Simulation summary

* Si$_{3}$N$_{4}$ (amorphous, 4.3 NH$_{2}$ + 4.3 NH per nm²), N atom (bonded to 2 C and Zr; one of 2 alike) of intact adsorbed ZrCp(NMe2)3, at a coverage of 0.86/nm²: HSE06 ΔSCF on r²SCAN+rVV10 geometries (remark: its lab check passed, but had no case like this; one small patch, and a learned potential made the glass; the surface is metastable, as it has a lower form; partly dissociated, with a bond stretched by over 18%; a bond of the surface opens) core-level N 1s binding energy (from the vacuum level of the adsorbate-free surface, calibrated to one measured line) 402.36 eV, core-level N 1s binding-energy shift (relative to the substrate's own line) 1.28 eV
* bare α-Al2O3(0001), surface Al atom (bonded to 3 O, and to Cl of the adsorbate; 0.4 Å above the adsorbate-free surface's top heavy atom) beside reacted Si2Cl6 (split into Cl5Si2 (on Al and O) and Cl (on Al)), coverage 0.73 per nm²: r²SCAN on r²SCAN+rVV10 geometries (remark: other products may be lower) Bader charge of Al (ground state) 2.46 e, Bader charge of Al (with the core hole, counting its charge) 2.86 e